Calculated properties

PET-OMat-S (machine-learned potential) gives hexagonal Sn₂Ga₃FeSc₃ (P-62m) a formation enthalpy of -0.48 eV/atom.

r²SCAN gives tetragonal Zn₂RuTi₃ (P4/mmm) a formation enthalpy of -0.43 eV/atom.

LDA predicts that rhombohedral In₂SrBaI₆ (R3) has a formation enthalpy of -1.47 eV/atom.

r²SCAN predicts that La3NiSi3 (Imm2) has a formation enthalpy of -0.77 eV/atom.

SCAN+rVV10 gives tetragonal TiHfB₄ (I-4m2) (remark: doubtful: it includes the strain energy of another functional's geometry) a formation enthalpy of -1.02 eV/atom.

r²SCAN gives orthorhombic Ag₂Sr₂TeSBr₂ (Imma) a formation enthalpy of -1.41 eV/atom.

BLYP predicts that monoclinic IrCu₃Ag₂Ni (Cm) (remark: doubtful: it includes the strain energy of another functional's geometry) has a formation enthalpy of 0.28 eV/atom.

rev-vdW-DF2 predicts that tetragonal RuCr₄ (I4/m) (remark: doubtful: it includes the strain energy of another functional's geometry) has a formation enthalpy of 0.07 eV/atom.

SevenNet-l3i5 (machine-learned potential) gives Ti2STe3 (Pm) (remark: doubtful: it includes the strain energy of another functional's geometry) a formation enthalpy of -0.87 eV/atom.

SevenNet-l3i5 (machine-learned potential) predicts that Sr5MgSn2O (Cm) has a formation enthalpy of -0.95 eV/atom.

HSE06 predicts that monoclinic Sn₂BaO₃ (C2/c) has a formation enthalpy of -1.81 eV/atom.

GGA-PBEsol predicts that beta-PtO₂ (Pnnm) has a formation enthalpy of -0.61 eV/atom. In experiments on PtO2 (phase not stated), the formation enthalpy is -133.98 kJ/mol (298 K).